Task: estimate the r2SCAN result for CsCl-type LaIn [No. 221].
Answer: ħω_p (r²SCAN) 3.17 eV, r2SCAN resistivity of a square wire of width 8 nm at 300 K 86.7 μΩ cm, phonon-limited resistivity at 77 K from the Ziman formula (r2SCAN) 10.61 μΩ cm, r2SCAN phonon-limited TCR at 300 K 0.34 % per K, Drude relaxation time at 300 K (r2SCAN) 10.6 fs and r2SCAN electrical resistivity anisotropy ratio (max/min) 1

Task: estimate the r2SCAN result for Y<sub>3</sub>AlO [No. 221].
Answer: ħω_p (r²SCAN) 4.01 eV, r2SCAN resistivity of a square wire of width 8 nm at 300 K 49.2 μΩ cm, phonon-limited resistivity at 77 K from the Ziman formula (r2SCAN) 4.52 μΩ cm, r2SCAN phonon-limited TCR at 300 K 0.38 % per K, Drude relaxation time at 300 K (r2SCAN) 9.7 fs and r2SCAN electrical resistivity anisotropy ratio (max/min) 1

Task: estimate the r2SCAN result for AuTl2 [I4/mcm].
Answer: ħω_p (r²SCAN) 5.25 eV, r2SCAN resistivity of a square wire of width 8 nm at 300 K 59.6 μΩ cm, phonon-limited resistivity at 77 K from the Ziman formula (r2SCAN) 11.38 μΩ cm, r2SCAN phonon-limited TCR at 300 K 0.34 % per K, Drude relaxation time at 300 K (r2SCAN) 3.9 fs and ratio of the largest to the smallest principal resistivity 1.40

Q: What does r2SCAN give for CaAu<sub>2</sub>Si<sub>2</sub> [No. 139]?
A: The ħω_p (r²SCAN) is 5.70 eV, the r2SCAN resistivity of a square wire of width 8 nm at 300 K is 25.7 μΩ cm, the phonon-limited resistivity at 77 K from the Ziman formula (r2SCAN) is 2.41 μΩ cm, the r2SCAN phonon-limited TCR at 300 K is 0.36 % per K, the Drude relaxation time at 300 K (r2SCAN) is 11.2 fs and the r2SCAN electrical resistivity anisotropy ratio (max/min) is 1.55.

Q: What does r2SCAN give for Na<sub>2</sub>LiSn<sub>3</sub> [No. 141]?
A: The ħω_p (r²SCAN) is 3.37 eV, the r2SCAN resistivity of a square wire of width 8 nm at 300 K is 58.8 μΩ cm, the phonon-limited resistivity at 77 K from the Ziman formula (r2SCAN) is 9.99 μΩ cm, the r2SCAN phonon-limited TCR at 300 K is 0.347 % per K, the Drude relaxation time at 300 K (r2SCAN) is 9.0 fs and the ratio of the largest to the smallest principal resistivity is 2.47.

Q: What does r2SCAN give for ZrSnTe [No. 129]?
A: The ħω_p (r²SCAN) is 2.16 eV, the r2SCAN resistivity of a square wire of width 8 nm at 300 K is 82.5 μΩ cm, the phonon-limited resistivity at 77 K from the Ziman formula (r2SCAN) is 6.14 μΩ cm, the r2SCAN phonon-limited TCR at 300 K is 0.36 % per K, the Drude relaxation time at 300 K is 27.9 fs and the r2SCAN electrical resistivity anisotropy ratio (max/min) is 8.45.

Q: What does r2SCAN give for hafnium silicon telluride [No. 129]?
A: The ħω_p (r²SCAN) is 3.70 eV, the r2SCAN resistivity of a square wire of width 8 nm at 300 K is 30.1 μΩ cm, the phonon-limited resistivity at 77 K from the Ziman formula (r2SCAN) is 1.82 μΩ cm, the r2SCAN phonon-limited TCR at 300 K is 0.40 % per K, the Drude relaxation time at 300 K (r2SCAN) is 22.4 fs and the r2SCAN electrical resistivity anisotropy ratio (max/min) is 18.36.

Task: estimate the r2SCAN result for NbBeH [No. 63].
Answer: ħω_p (r²SCAN) 3.19 eV, phonon-limited resistivity at 77 K from the Ziman formula (r2SCAN) 1.44 μΩ cm, r2SCAN phonon-limited TCR at 300 K 0.431 % per K, Drude relaxation time at 300 K (r2SCAN) 32.4 fs, r2SCAN electrical resistivity anisotropy ratio (max/min) 1.92 and r2SCAN electron-phonon resistivity at 300 K in the lowest-resistivity direction 10.79 μΩ cm

Q: What does r2SCAN give for La<sub>2</sub>PdSn<sub>4</sub> [No. 38]?
A: The ħω_p (r²SCAN) is 3.59 eV, the r2SCAN resistivity of a square wire of width 8 nm at 300 K is 58.6 μΩ cm, the phonon-limited resistivity at 77 K from the Ziman formula (r2SCAN) is 10.49 μΩ cm, the r2SCAN phonon-limited TCR at 300 K is 0.34 % per K, the Drude relaxation time at 300 K is 7.8 fs and the r2SCAN electrical resistivity anisotropy ratio (max/min) is 2.54.

Task: estimate the r2SCAN result for Ca<sub>2</sub>Pt<sub>2</sub>Hg [No. 71].
Answer: ħω_p (r²SCAN) 5.09 eV, r2SCAN resistivity of a square wire of width 8 nm at 300 K 19.9 μΩ cm, phonon-limited resistivity at 77 K from the Ziman formula (r2SCAN) 2.77 μΩ cm, r2SCAN phonon-limited TCR at 300 K 0.345 % per K, Drude relaxation time at 300 K (r2SCAN) 14.3 fs and r2SCAN electrical resistivity anisotropy ratio (max/min) 1.76

Task: estimate the r2SCAN result for MgAl<sub>2</sub>Si<sub>2</sub> [No. 164].
Answer: ħω_p (r²SCAN) 1.84 eV, phonon-limited resistivity at 77 K from the Ziman formula (r2SCAN) 9.87 μΩ cm, temperature coefficient of the phonon-limited resistivity at 300 K 0.38 % per K, Drude relaxation time at 300 K (r2SCAN) 20.2 fs, r2SCAN electrical resistivity anisotropy ratio (max/min) 1.32 and r2SCAN electron-phonon resistivity at 300 K in the lowest-resistivity direction 59.49 μΩ cm

Q: What does r2SCAN give for Hf2Al3 [Fdd2]?
A: The ħω_p (r²SCAN) is 3.44 eV, the r2SCAN resistivity of a square wire of width 8 nm at 300 K is 36.2 μΩ cm, the phonon-limited resistivity at 77 K from the Ziman formula (r2SCAN) is 5.15 μΩ cm, the temperature coefficient of the phonon-limited resistivity at 300 K is 0.37 % per K, the Drude relaxation time at 300 K (r2SCAN) is 12.9 fs and the r2SCAN electrical resistivity anisotropy ratio (max/min) is 2.17.

Task: estimate the r2SCAN result for CsCo<sub>2</sub>As<sub>2</sub> [No. 139].
Answer: ħω_p (r²SCAN) 3.02 eV, r2SCAN resistivity of a square wire of width 8 nm at 300 K 28.8 μΩ cm, phonon-limited resistivity at 77 K from the Ziman formula (r2SCAN) 3.32 μΩ cm, r2SCAN phonon-limited TCR at 300 K 0.37 % per K, Drude relaxation time at 300 K (r2SCAN) 24.4 fs and r2SCAN electrical resistivity anisotropy ratio (max/min) 10.41

Q: What does r2SCAN give for nickel(II) telluride [No. 166]?
A: The ħω_p (r²SCAN) is 4.72 eV, the r2SCAN resistivity of a square wire of width 8 nm at 300 K is 28.8 μΩ cm, the phonon-limited resistivity at 77 K from the Ziman formula (r2SCAN) is 4.69 μΩ cm, the r2SCAN phonon-limited TCR at 300 K is 0.35 % per K, the Drude relaxation time at 300 K (r2SCAN) is 9.3 fs and the ratio of the largest to the smallest principal resistivity is 2.53.

Task: estimate the r2SCAN result for Zr<sub>2</sub>Ag [No. 139].
Answer: ħω_p (r²SCAN) 3.85 eV, r2SCAN resistivity of a square wire of width 8 nm at 300 K 41.7 μΩ cm, phonon-limited resistivity at 77 K from the Ziman formula (r2SCAN) 5.11 μΩ cm, r2SCAN phonon-limited TCR at 300 K 0.35 % per K, Drude relaxation time at 300 K (r2SCAN) 12.4 fs and r2SCAN electrical resistivity anisotropy ratio (max/min) 1.29

Q: What does r2SCAN give for CaPtBi [No. 216]?
A: The ħω_p (r²SCAN) is 4.50 eV, the r2SCAN resistivity of a square wire of width 8 nm at 300 K is 51.9 μΩ cm, the phonon-limited resistivity at 77 K from the Ziman formula (r2SCAN) is 7.71 μΩ cm, the r2SCAN phonon-limited TCR at 300 K is 0.34 % per K, the Drude relaxation time at 300 K (r2SCAN) is 6.9 fs and the r2SCAN electrical resistivity anisotropy ratio (max/min) is 1.